crystal & symmetry & case & theory & remark & result \\
\hline
alpha-gallium mononitride & - & interstitial Mn atom (Mn_{i}), most stable configuration on the diffusion path & DFT (r2SCAN) & a rival form or path lies close; not checked against measurements & relaxation volume (charge +2, Fermi level at the valence band top) 14.8 Å³; relaxation volume (charge +2, Fermi level at the conduction band bottom) 26.2 Å³ \\
Er-doped, O-deficient tetragonal Hf0.5Zr0.5O2 (P42/nmc) with Er on 6.25% of cation sites and compensating vacancies on 1.56% of O sites & - & coherent with the (001) plane of the polar phase at +2% biaxial strain, in its own most stable orientation, one SQS supercell (Hf15Zr15Er2O63) & r2SCAN+rVV10 & the tetragonal cell is distorted, and is tetragonal only on average & mean Born effective charge of Er 3.85 e; mean Born effective charge of Hf 5.06 e; mean Born effective charge of Zr 5.16 e; mean Born effective charge of O -2.56 e \\
indium gallium zinc oxide (InGaZnO4) & P2/m, No. 10 & Si–vacancy defect pair (Si_{Ga}–Vac_{Ga}), Ga/Zn row ordering, q = -2, point group C1 & RPBE at r2SCAN's lattice & - & mean distance from Si to 2 O neighbours (for the defect's Si) 1.637 Å \\
nickel disilicide (NiSi2) & Fm-3m, No. 225 & randomly distributed O interstitials, c = 2.9/100 per lattice site & r2SCAN on PBEsol geometries & - & rough share of the projected density of states at the Fermi level (on Ni) 65 %; rough share of the projected density of states at the Fermi level (on Si) 34 %; rough share of the projected density of states at the Fermi level (on O) 1 % \\
loss of SiH3O from SiH2(OSiH3) to give SiH2 in the gas phase & - & - & CCSD(T)//ωB97X-D3(BJ) & not checked against measurements & bond dissociation energy at 0 K 4.50 eV \\
a Si vacancy near the interface of SiO2 on the polar faces of 4H-SiC & - & 0.7 Å into the 4H-SiC from interface 1, the Si face, (0001), of 4H-SiC against SiO2, at a site bonded to 3 C + 1 O & hybrid DFT (HSE06) & one site in one model; not converged with the cell's size; this method missed its lab check & transition level above valence band of 4H-SiC (-2/-3) 2.83 eV; transition level below conduction band of 4H-SiC (-2/-3) 0.30 eV; transition level above valence band of amorphous SiO2 (-2/-3) 5.01 eV; transition level below conduction band of amorphous SiO2 (-2/-3) 2.46 eV \\
monoclinic hafnium dioxide & P21/c, No. 14 & Y substituting for Hf (Y_{Hf}), charge 0, spin 1/2, about C1 symmetry, nucleus: O with 3 Hf at 2.04 to 2.15 Å, 2.69 Å from the atom with the most spin & hybrid DFT (HSE06) & a lower, rearranged state exists & isotropic ¹⁷O hyperfine coupling a -1.60 MHz; axial ¹⁷O hyperfine coupling b (A∥ = a + 2b) -3.44 MHz; quadrupole coupling eQVzz/h of ¹⁷O -0.59 MHz; field-gradient asymmetry η 0.53; net spin on the atom (in its Voronoi cell) 0.017 electrons; net p spin on the atom (in its PAW sphere) 0.017 electrons \\
Si(100)-(2×1), with one H on each dimer atom & - & butanethiol adsorbed, 1.18 nm² cell & HSE06-D3(BJ)//r2SCAN+rVV10 & not checked against measurements & molecular adsorption energy (negative if bound) -0.49 eV \\
4H-carborundum & - & interstitial Rh atom (Rh_{i}), N↑ − N↓ equivalent to 0 μB at q = +3 and 1 μB at q = +2 & DFT (r2SCAN) & such values missed their lab check & relaxation energy (charge +3, from the geometry of charge +2) 0.39 eV; Huang Rhys factor (charge +3, from the geometry of charge +2) 6.1; effective phonon energy (charge +3, along the +3/+2 configuration coordinate) 56 meV; relaxation energy (charge +2, from the geometry of charge +3) 0.35 eV; Huang Rhys factor (charge +2, from the geometry of charge +3) 5.8; effective phonon energy (charge +2, along the +3/+2 configuration coordinate) 52 meV \\
gas-phase reaction AlH3(OMe2) → AlH3 + Me2O & - & - & PBE0-D3(BJ) & - & Al-O distance to the leaving ligand in the reactant 1.982 Å; total Wiberg-Mayer bond order to the leaving ligand 0.35; relaxed force constant of the bond that breaks 104 N/m; Bader charge on the leaving ligand in the reactant -0.01 e; electronic dissociation energy to unrelaxed fragments 122 kJ/mol \\
a-Si3N4 with 4.3 NH2/nm² and 4.3 NH/nm² & - & N atom (bonded to 2 C and Mo; 3.1 Å above the adsorbate-free surface's top heavy atom; one of 2 alike) of intact adsorbed Mo(NMe2)4, adsorbate coverage of 0.86 per nm² & r2SCAN on r2SCAN+rVV10 geometries & one small patch, and a learned potential made the glass; the surface is metastable, as it has a lower form; partly dissociated, with a bond stretched by over 18%; a bond of the surface opens & Bader charge of N (ground state) -1.16 e; Bader charge of N (with the core hole, counting its charge) -1.16 e; adsorbate's gain of Bader electrons with the core hole (which overstates the charge transfer) 0.17 \\
amorphous In-Ga-Zn oxide (In:Ga:Zn = 3:1:2) & - & Ga atom (with a share of the trapped electrons; neighbours O at 1.82, 1.94 and 1.96 Å; nearest metal Zn at 2.42 Å; 1.76 Å from the defect) at an O vacancy (charge 0; the missing O was bonded to 1 In, 1 Ga and 2 Zn; nearest metals Ga at 1.8 Å, Zn at 1.9 Å, Zn at 2.4 Å, In at 2.5 Å and In at 3.4 Å) & DFT (r2SCAN) & not checked against measurements; a learned potential made the glass; with the core hole its sign may differ & initial-state Ga 1s binding-energy shift (relative to its element's mean in the defect-free film) 0.09 eV; initial-state Ga 1s binding-energy shift (relative to the same atom without the defect) -0.17 eV \\
Ru(0001)-(2×2) with 0.25 ML of O in hcp sites & - & surface Ru atom (bonded to 9 Ru, and to C of the adsorbate; 1.1 Å below the adsorbate-free surface's top heavy atom) beside reacted CF (split into CO (with O from the slab, on Ru) and F (on Ru)), adsorbate coverage of 0.99 per nm² & r2SCAN+rVV10 & other products may be lower & shortest bond length Ru-Ru 2.64 Å; longest bond length Ru-Ru 2.74 Å; bond length Ru-C (to the adsorbate) 1.89 Å \\
indium gallium oxide (amorphous, 1 In per 2 Ga) & - & Ga atom (neighbours O at 1.84, 1.85, 1.86 and 1.88 Å; nearest metal Ga at 2.87 Å; 2.15 Å from the defect) at an O vacancy (charge +2; the missing O was bonded to 4 Ga; nearest metals Ga at 2.1 Å, Ga at 2.1 Å, Ga at 2.1 Å, Ga at 2.2 Å and Ga at 3.3 Å) & HSE06 ΔSCF on r2SCAN geometries & not checked against measurements; a learned potential made the glass; without the cell's charged background, about 0.2 eV higher per unit of positive charge & core-level Ga 2p binding-energy shift (relative to its element's mean in the defect-free film) 0.70 eV \\
indium gallium oxide (amorphous, 3 In per 1 Ga) & - & O atom (bonded to 2 In and 1 Ga at 1.84 to 2.15 Å) (the lower in coupling of 2 such), quenched structure 3, no defects & r2SCAN with semicore states & such values missed their lab check; a learned potential made the glass & quadrupole coupling C_Q of ¹⁷O 3.29 MHz \\
reaction Ni(tmeda)Cl* → Ni(tmeda)* + Cl* on Ni/Si-terminated NiSi(111) & - & tmeda: tetramethylethylenediamine & harmonic transition-state theory on RPBE//rev-vdW-DF2 & no saddle, as the path falls straight to the products & log10 of the forward rate constant in s⁻¹ (200 °C) 12.6; log10 of the forward rate constant in s⁻¹ (300 °C) 12.6; log10 of the forward rate constant in s⁻¹ (400 °C) 12.6; log10 of the backward rate constant in s⁻¹ (300 °C, per site at unit coverages) 4.6 \\